{"compound": "tetragonal Ta₂MoGa", "space_group": "P4/mmm", "method": "r2SCAN", "C11 [GPa]": 292, "C12 [GPa]": 176, "C13 [GPa]": 148, "C33 [GPa]": 342, "C44 [GPa]": 110, "C66 [GPa]": 106}
{"compound": "Ti3MoC3", "space_group": "Cmcm", "method": "r2SCAN", "N(EF) [per eV per atom]": 0.28}
{"compound": "tetragonal BaGa₃Ge", "space_group": "I4mm", "method": "r2SCAN", "reflection dip wavelength λ_dip [nm]": 720, "reflectivity at the dip [%]": 56}
{"compound": "orthorhombic LiBaCeO₃", "space_group": "Cmcm", "method": "r²SCAN+U shifted to the HSE06 gap", "calculated absorption onset relative to the band gap [eV]": 0.66, "absorption threshold for vertical transitions at α = 10 μm⁻¹ [eV]": 6.30, "direct-transition absorption coefficient α(589 nm) [per μm]": 0.91, "photovoltaic efficiency limit of a 0.5 μm film from direct optical transitions [%]": 14.8}
{"compound": "Ag6AtCl5", "space_group": "C2/m", "method": "HSE06", "calculated Eg [eV]": 1.83}
{"compound": "rhombohedral Sc₄PtCu₂Zn", "space_group": "R-3m", "method": "r2SCAN", "density of states at the Fermi level with spin-orbit coupling [per eV per atom]": 0.52, "cohesive energy including spin-orbit coupling [eV per atom]": 4.40}
{"compound": "hexagonal NpBeP", "space_group": "P6₃/mmc", "method": "r2SCAN", "formation energy from the elements [eV per atom]": -0.95}
{"compound": "tetragonal Ti₃Mn₅B₂", "space_group": "P4/mbm", "method": "r2SCAN", "closest Mn–B contact distance [angstrom]": 2.13, "closest Ti–Mn contact distance [angstrom]": 2.54, "closest Ti–B contact distance [angstrom]": 2.57}
{"compound": "orthorhombic BaSrCdSb₂", "space_group": "Cmc2₁", "method": "r²SCAN+rVV10", "hydrostatic pressure coefficient of the energy gap [meV/GPa]": -101, "calculated derivative of the band gap with respect to ln V [eV]": 3.29, "calculated hydrostatic deformation potential of the lowest direct gap (dE/d ln V) [eV]": 1.04, "modulus of hydrostatic compression [GPa]": 32.6}
{"compound": "tetragonal Pt₂CrAl", "space_group": "P4/mmm", "method": "r2SCAN", "average interband contribution to Im(ε) in the 800–2500 nm range": 45}
{"compound": "orthorhombic La₂GdSbO₇", "space_group": "Imma", "method": "r2SCAN", "molecular-field ordering temperature [K]": 2.1, "Curie-Weiss temperature θCW [K]": -2.1, "energy span of the magnon dispersion [meV]": 0.15, "speed of the fastest magnons [km/s]": 0.089, "smallest spin wave velocity [km/s]": 0.01}
{"compound": "monoclinic Ca₂AuAl", "space_group": "P2₁/m", "method": "r2SCAN", "formation energy from the elements [eV per atom]": -0.54}
{"compound": "orthorhombic BaCaPd₁₀", "space_group": "Pmmm", "method": "r2SCAN", "interband contribution to ε2 at 0.5 eV": 46, "interband contribution to ε2 at 0.75 eV": 40, "interband contribution to ε2 at 1 eV": 37, "interband contribution to ε2 at 1.25 eV": 39, "interband contribution to ε2 at 1.5 eV": 28, "interband contribution to ε2 at 2 eV": 17}
{"compound": "brownmillerite-type Sr₂Fe₂O₅", "space_group": "Ima2", "method": "HSE06", "largest sphere-integrated Fe moment magnitude [Bohr magnetons]": 3.95, "largest sphere-integrated O moment magnitude [Bohr magnetons]": 0.12, "experimental value": "Sr2Fe2O5 (Pnma): ordered moment = 4.5 μB (for Fe, 77 K)"}
{"compound": "orthorhombic CaY₂Se₄", "space_group": "Imma", "method": "r²SCAN+rVV10 shifted to the HSE06 gap", "calculated absorption onset relative to the band gap [eV]": 1.09, "absorption threshold for vertical transitions at α = 10 μm⁻¹ [eV]": 3.25, "direct-transition absorption coefficient α(589 nm) [per μm]": 0.091, "photovoltaic efficiency limit of a 0.5 μm film from direct optical transitions [%]": 6.0}
{"compound": "K3NaOsO6", "space_group": "R-3c", "method": "r2SCAN", "average Bader volume per K atom [Å³]": 19.3, "average Bader volume per Na atom [Å³]": 8.7, "average Bader volume per Os atom [Å³]": 8.7, "average Bader volume per O atom [Å³]": 16.3}